Computed values

orthorhombic NaAg2Cl3 (space group Immm, #71) by SevenNet-l3i5 (machine-learned potential) → lowest zone-centre optic mode frequency (negative when imaginary) -79.81 1/cm
hexagonal CuAu (space group P6/mmm, #191) by PBEsol → lowest zone-centre optic mode frequency (negative when imaginary) -49.73 1/cm
orthorhombic BaSrCd4In2Ga2 (space group Amm2, #38) by PET-OMat-S (machine-learned potential) → lowest zone-centre optic mode frequency (negative when imaginary) 37.90 1/cm
orthorhombic Mg2Cd2STe3 (space group Pmm2, #25) by rVV10+SOC → lowest zone-centre optic mode frequency (negative when imaginary) 33.38 1/cm
tetragonal Mg3Zr4Al (space group P4/mmm, #123) by PBEsol → lowest zone-centre optic mode frequency (negative when imaginary) 80.29 1/cm
InGa2AlP4 (space group P3m1), on the lattice of InGa2AlAs4 by HSE06 → lowest zone-centre optic mode frequency (negative when imaginary) 58.95 1/cm
Mg3ZnSi2O8 (space group R-3m) by PET-OMAD-S (machine-learned potential) → lowest zone-centre optic mode frequency (negative when imaginary) 138.6 1/cm, directionally averaged lattice thermal conductivity κ_L at 300 K 12.44 W m⁻¹ K⁻¹, κ_lat ⊥ c at 300 K 11.15 W m⁻¹ K⁻¹, c-axis phonon thermal conductivity κ_ph at T = 300 K 15.02 W m⁻¹ K⁻¹, isotropic average of the lattice thermal conductivity tensor at 300 K in the absence of isotopic disorder 12.81 W m⁻¹ K⁻¹
Ti2Pb (space group P63/mmc) by HSE06 → lowest zone-centre optic mode frequency (negative when imaginary) 62.78 1/cm